DFT results

Formula; Symmetry; Theory; Result
CsClF6; No. 166; DFT-LDA; volume 15.6 Å3/atom
NbRu3; No. 139; DFT (PBEsol); "resistivity–mean free path product in the basal plane 5.589 10⁻¹⁶ Ω m²; ρ_0 × λ (∥ c) 5.346 10⁻¹⁶ Ω m²; energy difference ΔE with respect to the P63/mmc phase 49.13 meV per atom"
AgNaSn2Cl6; No. 146; SevenNet-0 (machine-learned potential); E_form -1.14 eV/atom
ZrCl4; I-42m; DFT-LDA; lowest zone-centre optic mode frequency (negative when imaginary) 73.27 cm⁻¹
Ti3NbIr2; No. 65; DFT (PBEsol); E_form -0.68 eV/atom
W2Ti; No. 63; LAK; calculated E_gap 0.00 eV
Mn4BC; I422; PBEsol+DMFT; "maximum dynamically screened moment of a d shell in the paramagnetic state 0.462 μB; largest instantaneous d-shell moment m_inst 2.000 μB; m*/m_band 1.562"
Ga4AlPAs4; No. 160; GFN1-xTB (tight binding); volume 23.3 Å3/atom